Computed values

When Co4FePd8 [C2/m, #12] (pressurized to 8 GPa) is calculated with HISS, the computed band gap is 0.0 eV.
We ran DFT (PBEsol) on α-NbPd3 (under biaxial strain of -1.5% in the (110) plane) and found that its average DOS within approximately ±0.2 eV of the Fermi level is 0.462 states/eV per atom, its Fermi velocity averaged over the Fermi surface is 4.585 10⁵ m/s, its E(ε) − E(0) is 9.327 meV/atom and its average of the two in-plane principal stresses (tension taken as positive) is -6.496 GPa.
We ran EV93 on Mg2N4SiSn [I-42m, #121] (pressurized to 3 GPa) and found that its directionally averaged hole effective mass (harmonic mean) is 1.449 m_0.
When At2HLa [R3m, #160] is calculated with r2SCAN+D3(BJ) (remark: doubtful), the electron effective mass is 0.99 m_0.